Computed values

## Bi2Ba5O9Cl2 (space group #155)
HSE06 results
calculated band gap: 2.0 eV

## RbMn2AlO6 (space group Cm)
HSE06 results
calculated band gap: 4.2 eV

## alpha-Bi2O3 (space group #14)
HSE06 results
calculated band gap: 3.4 eV
experiment: band gap 2.8 eV (α, monoclinic)

## KAuH2 (space group I4/mcm)
an optimally tuned hybrid with spin-orbit coupling results
calculated band gap: 1.6 eV

## Ga3IrSe3 (space group R3m)
r2SCAN+rVV10 results
calculated band gap: 0.9 eV

## magnesium tungsten molybdenum oxide MgWMoO4 (space group #46)
r2SCAN+U results
calculated band gap: 2.7 eV

## Li2ZrS3 (space group C2/c)
HSE06 results
calculated band gap: 2.0 eV

## sodium vanadium chloride NaVCl3 (space group #62)
r2SCAN+rVV10 results
calculated band gap: 2.1 eV